Simulation summary

[PBEsol] Cs3TeO3F3 (space group R3): polycrystalline shear modulus in the Voigt-Reuss-Hill approximation = 10.96 GPa, VRH-averaged elastic modulus E = 29.48 GPa, C11 = 46.70 GPa, C12 = 27.02 GPa, C13 = 26.02 GPa
[HSE06] Sn2MnMgO6 (space group R3): theoretical band gap = 2.40 eV